DFT results

Crystal  Symmetry  System  Method  Remark  Result
gaseous SO2  -  name: sulfur dioxide  CCSD(T)//ωB97X-D3(BJ)  -  vertical ionization energy 12.51 eV; adiabatic electron affinity 1.11 eV
bare monoclinic HfO2(-111)  -  etch step CF4(g) → CF3 (on 1 O) + F (on 1 Hf) (CF4 breaking its C-F bond), 1.31 nm² cell  r2SCAN+rVV10  -  fluorine-carbon distance in the transition-state geometry, for the bond that breaks 1.88 angstrom; minimum possible magnitude of the TS imaginary frequency 361 cm-1
dissociative electron attachment to gas-phase GaF2(OH) yielding GaF(OH)⁻ + F  -  -  r2SCAN-D4//ωB97X-D3(BJ)  not checked against measurements  thermodynamic energy threshold E_thr at 0 K 2.76 eV
isolated neutral Ca–Br diatomic system  -  lowest electronic state found, relative to the separate atoms  scalar-relativistic PBE0  not checked against measurements  interaction potential at an internuclear distance of 2 Å -0.934 eV; interaction potential at an internuclear distance of 2.2 Å -2.938 eV
Yb-doped zinc-blende GaN (25% of cations replaced)  -  stress-free, one quasi-random Ga36Yb12N48 cell  HSE06 on r2SCAN+rVV10 geometries  not checked against measurements; 4f levels left out  VBM relative to wurtzite, aligned at the anions -0.11 eV; CBM offset from the wurtzite phase with alignment at the anions -0.17 eV
α-quartz GeO2  P3121  interstitial C, in the lowest form on its migration path  r2SCAN  a rival form or path lies close; not checked against measurements  defect relaxation volume for q = 0 18.4 Å^3
gas-phase dissociation Si(OH)(OtBu) → Si(OH) + OtBu  -  -  PBE0-D3(BJ)//ωB97X-D3(BJ)  not checked against measurements  D_0 4.63 eV
(101)-oriented α-cristobalite SiO2 with surface concentrations of 2.4 × 10¹⁴ OSi(CH3)3/cm² and 2.4 × 10¹⁴ OH/cm²  -  C atom (in C5H8O2; bonded to H and 2 C) of reacted acetylacetone (enol) (turned into C6H11O2 (with CH3 from the slab, on Si)), coverage 0.61 per nm²  PBEsol ΔSCF on r2SCAN+rVV10 geometries  its lab check passed, but had no case like this; one of several forms of this termination; other products may be lower  C 1s XPS peak position on a binding-energy scale zeroed at the adsorbate-free surface's vacuum level and calibrated with one measured line 288.46 eV
Ge–Ge bond scission by NH2O⁻ in water for the germanium model cluster GeH2(GeH3)–GeH3  -  3 further explicit waters, etchant at 1 mol/L, direct path with no adduct  r2SCAN-D4/SMD//B3LYP-D4  this method missed its lab check  Gibbs free energy of the reactant complex relative to the separated reactants at 25 °C 19.4 kJ mol⁻¹; ΔG of the intermediate vs. separated reactants (bond broken, new group bound to the center, 25 °C) 81.2 kJ mol⁻¹; relative Gibbs energy of TS2 (hydrogen transfer, 25 °C, separated reactants as zero) 111.1 kJ mol⁻¹; ΔG of the product complex vs. separated reactants (25 °C) 41.3 kJ mol⁻¹
aqueous equilibrium [Ru(H2O)6]³⁺ + C6H5O7³⁻ ⇌ [Ru(C6H5O7)(H2O)3] + 3 H2O  -  ligand, in any protonation state: citrate  PBE0-D3(BJ)/SMD//B3LYP-D4 with no outer waters  the same calculation in ωB97M-V/SMD missed its lab check; the method's mean absolute error on like measurements is 8.8 log units  log10 of the complex formation constant at 25 °C 43.8
Si(100)-(2×1), with one Cl on each dimer atom  -  reaction Cl* + AsH3 → AsH2* + HCl, 1.18 nm² cell  HSE06-D3(BJ)//r2SCAN+rVV10  not checked against measurements  net reaction energy with reactants and products at infinite separation 0.17 eV
surface reaction Nb(CH3)2* + H* → Nb(CH3)* + CH4* on the Si-terminated NbSi2(10-12) surface  -  -  rev-vdW-DF2  this method missed its lab check; a bond is so stretched that an adsorbate may be little more than its pieces; the surface itself rearranges; the saddle is only one stage's, and another may be higher; the path may not begin at the reactant's pose; DFT didn't follow the whole path  energy barrier measured from the isolated adsorbed reactants 0.87 eV